Simulation summary

Task: estimate the TASK result for interstitial H near the a-La2O3/a-SiO2 interface (charge-dependent bonding (+1: 1 La + 1 O, -1: 3 La), 1.6 Å within a-La2O3 from interface 2) (remark: one site in one model; shallow levels aren't counted).
Answer: most stable defect charge state with the Fermi energy at the amorphous La2O3 valence-band edge 1 e and equilibrium charge state at E_F = E_C in a-La2O3 -1 e